Calculated properties

crystal  symmetry  case  functional  remark  specific surface energy [J m⁻²]
CoNi2Cu3  Pmmm  (110) surface, 4.1 Å film  GGA-PBEsol  doubtful: it includes the strain energy of another functional's geometry  2.35
tetragonal CoAgCu₂  No. 123  (110) surface, 3.8 Å film  EAM (force field)  -  1.47